r2SCAN gives Yb5Re2O12 [C2/m] a magnetic moment of 0.21 μB/atom.